Calculated properties

formula; symmetry; case; functional; remark; result
wurtzite MgO; -; -; PBEsol; doubtful: it includes the strain energy of another functional's geometry; total energy with respect to the NaCl-type structure 116.0 meV/atom
In3Te2S; I4/mmm, no. 139; P = 3 GPa; r2SCAN; -; calculated Eg 0.00 eV
WNbPb2O6; P4/mmm, no. 123; P = 8 GPa; r2SCAN; -; V/N 12.7 Å³ per atom
B2 IrAl; Pm-3m; -; LDA+SOC; -; Fermi velocity averaged over the Fermi surface 3.914 10⁵ m/s